First-principles data

In4Al2N3Sb3 (P3m1, trigonal), at 1.5 GPa | r2SCAN+rVV10 | lattice parameter along the a axis 3.276 Å | c lattice constant 25.80 Å | ρ 6.376 g/cm³ | mean NN distance 2.310 Å | minimum distance from In to its nearest neighbors 2.083 Å | longest center-to-vertex distance in the In coordination polyhedron 2.254 Å
HfVSb (I4/mmm, tetragonal) | r²SCAN | lattice parameter along the a axis 4.044 Å | c lattice constant 14.07 Å | ρ 10.14 g/cm³ | mean NN distance 2.802 Å | minimum distance from Sb to its nearest neighbors 2.763 Å | longest center-to-vertex distance in the Sb coordination polyhedron 2.924 Å